Simulation summary

We ran MACE-MPA-0 (machine-learned potential) on FeCo₄Pt (F4̄3m) (on the lattice of NbCo4Pt) and found that its VRH shear modulus G is 88.02 GPa, its Young's modulus (Voigt–Reuss–Hill average) is 227.9 GPa, its second-order elastic constant C11 is 286.9 GPa, its second-order elastic constant C12 is 133.7 GPa, its second-order elastic constant C44 is 96.56 GPa and its ν_H is 0.294.
We ran PET-MAD-S 1.6 (machine-learned potential) on La₄WAs₂Te (P2/m) and found that its VRH shear modulus G is 27.13 GPa, its Young's modulus (Voigt–Reuss–Hill average) is 69.54 GPa, its ν_H is 0.281, its v_L (polycrystal) is 3.577 km s⁻¹, its v_t (polycrystal) is 1.973 km s⁻¹ and its Debye characteristic temperature from elastic data is 210.0 K.
We ran PET-OMat-S (machine-learned potential) on BiMn₂F₉ (P3̄m1) and found that its VRH shear modulus G is 23.51 GPa, its Young's modulus (Voigt–Reuss–Hill average) is 64.09 GPa, its ν_H is 0.363, its v_L (polycrystal) is 5.311 km s⁻¹, its v_t (polycrystal) is 2.464 km s⁻¹ and its Debye characteristic temperature from elastic data is 318.2 K.
We ran r2SCAN on Ba₄Au₂SbP (P2/m) and found that its VRH shear modulus G is 13.27 GPa, its Young's modulus (Voigt–Reuss–Hill average) is 33.82 GPa, its ν_H is 0.274, its v_L (polycrystal) is 2.704 km s⁻¹ and its v_t (polycrystal) is 1.509 km s⁻¹.
We ran vdW-DF-cx on Ta₃Ni (Pm3̄n) and found that its VRH shear modulus G is 104.3 GPa, its Young's modulus (Voigt–Reuss–Hill average) is 270.5 GPa, its second-order elastic constant C11 is 445.4 GPa, its second-order elastic constant C12 is 110.0 GPa, its second-order elastic constant C44 is 75.18 GPa and its ν_H is 0.297.
We ran PET-OMat-S (machine-learned potential) on Ti4GeN2 (Cmcm) and found that its VRH shear modulus G is 92.75 GPa, its Young's modulus (Voigt–Reuss–Hill average) is 238.6 GPa, its ν_H is 0.286, its v_L (polycrystal) is 7.473 km s⁻¹, its v_t (polycrystal) is 4.088 km s⁻¹ and its Debye characteristic temperature from elastic data is 585.0 K.
When Ti₁₀Si₆C (P3̄1m) is calculated with PET-OMat-S (machine-learned potential), the VRH shear modulus G is 112.6 GPa, the Young's modulus (Voigt–Reuss–Hill average) is 270.0 GPa, the second-order elastic constant C11 is 328.6 GPa, the second-order elastic constant C12 is 94.60 GPa, the second-order elastic constant C13 is 64.62 GPa and the second-order elastic constant C33 is 255.2 GPa.
We ran MACE-MPA-0 (machine-learned potential) on Ba₃P₂O₂S₆ (P3̄m1) and found that its VRH shear modulus G is 10.58 GPa, its Young's modulus (Voigt–Reuss–Hill average) is 28.74 GPa, its second-order elastic constant C11 is 40.92 GPa, its second-order elastic constant C12 is 29.26 GPa, its second-order elastic constant C13 is 22.61 GPa and its second-order elastic constant C33 is 81.80 GPa.